Calculated properties

## bare Cu(111) versus amorphous SiO2 with 4.1 OH per nm², initial uptake of trimethylaluminium after the inhibitor (dimethylamino)trimethylsilane (100 Pa; a full layer wherever it stays), precursor at 10 Pa
transition-state theory on optB88-vdW//r2SCAN+rVV10 (no better than guessing on published processes) results
remark: r2SCAN+rVV10 missed its lab check on sticking probabilities; first steps on ideal surfaces, not a film's selectivity; one patch of a glass that a learned potential made; the limits are for a further step that takes 1 s or no time; the slab has a lower form; this approach missed its lab check on selectivity; uptake on Cu(111) may be too high; uptake on SiO2 is rough
lower bound on log10 of the ratio of uptake rates, Cu(111) to SiO$_{2}$, at 150 °C: 5.3
lower bound on log10 of the ratio of uptake rates, Cu(111) to SiO$_{2}$, at 250 °C: 4.9
upper bound on log10 of the uptake-rate ratio, Cu(111) to SiO$_{2}$, at 150 °C: 14.0
upper bound on log10 of the uptake-rate ratio, Cu(111) to SiO$_{2}$, at 250 °C: 12.7